monoclinic C12H8Br2O4S2 [C2/c] | r²SCAN+rVV10 shifted to the HSE06 gap | direct absorption edge (α = 1 μm⁻¹): 3.12 eV | computed absorption onset relative to the band gap: 0.38 eV | direct absorption edge (α = 10 μm⁻¹): 3.14 eV | absorption coefficient at 589 nm from direct transitions: 0.00 per μm | maximum theoretical PV efficiency for a 0.5-micrometer-thick absorber (direct absorption only): 2.5 %
LaGaTiO5 [C2/c] | r2SCAN meta-GGA | Vzz(La): 26.5 ×10²¹ V/m² | ηQ(La): 0.05 | modulus of the lanthanum nuclear quadrupole coupling e²Qq/h: 132 MHz | highest NQR transition frequency for La: 28.3 MHz | Vzz(Ga): 3.04 ×10²¹ V/m² | ηQ(Ga): 0.06
Ca4ZrNb3N8 [R-3m] | r2SCAN meta-GGA | PDOS(EF) of calcium 3d orbitals per eV per atom of Ca: 0.16 | PDOS(EF) of zirconium 4d orbitals per eV per atom of Zr: 0.33 | PDOS(EF) of niobium 4d orbitals per eV per atom of Nb: 0.88 | PDOS(EF) of nitrogen 2p orbitals per eV per atom of N: 0.13
Sr2CoTiO6 [Fm-3m] | r²SCAN+U | modulus of the cobalt nuclear quadrupole coupling e²Qq/h: 134 MHz | highest NQR transition frequency for Co: 28.6 MHz | Vzz(Ti): 0.015 ×10²¹ V/m² | ηQ(Ti): 0.12 | modulus of the titanium nuclear quadrupole coupling e²Qq/h: 0.089 MHz | highest NQR transition frequency for Ti: 0.019 MHz
monoclinic calcium magnesium fluoride (CaMgF4) [C2/c] | r2SCAN meta-GGA | E above hull: 36 meV atom⁻¹ | cohesive energy (E_coh): 5.22 eV per atom | density ρ: 3.18 g/cm3
monoclinic cesium sodium technetium oxide (Cs3NaTc2O8) [C2/m] | HSE06 hybrid DFT | largest unsigned sphere-projected magnetic moment among technetium sites: 0.41 μB
Y6MgIn [P4/mmm] | r2SCAN meta-GGA | unscreened plasma frequency: 2.48 eV | r.m.s. Fermi speed: 2.77 ×10⁵ m/s | λ × ρ0: 24.4 ×10⁻¹⁶ Ω m² | smallest principal plasma frequency: 2.20 eV | ωp,max: 2.61 eV | product of resistivity and electron mean free path along the most favourable axis: 22.0 ×10⁻¹⁶ Ω m²
triclinic zinc iron tungsten oxide (Zn2FeWO6) [P1] | HSE06 hybrid DFT | largest unsigned sphere-projected magnetic moment among iron sites: 3.41 μB
tetragonal intermetallic Y3PdAu2 [P4/mmm] | r2SCAN meta-GGA | Vzz(Pd): -0.33 ×10²¹ V/m² | ηQ(Pd): 0.00 | modulus of the palladium nuclear quadrupole coupling e²Qq/h: 5.31 MHz | highest NQR transition frequency for Pd: 1.59 MHz
Ba2CuIr3O12 [P-1] | r²SCAN+U | computed band-gap energy: 0.00 eV
C22H13F [P21] | r²SCAN+rVV10 | b-axis hole mass mh,b: 3.0 mₑ | hole effective mass at 4 degrees from the crystallographic a direction: 22 mₑ
triclinic Ge8Se7S [P-1] | r²SCAN+rVV10 | germanium 4s occupation number per atom: 1.8 | centre of gravity of the occupied Ge 4s states with respect to the top of the valence band: -6.91 eV | germanium 4p occupation number per atom: 2.0 | selenium 4p occupation number per atom: 4.3 | centre of gravity of the occupied Se 4p states with respect to the top of the valence band: -3.16 eV | sulfur 3p occupation number per atom: 4.4